Computed values

AlH2(CH3) on Al-terminated γ-TiAl(110) / rev-vdW-DF2 / longest Al-H bond length in the adsorbate 1.93 Å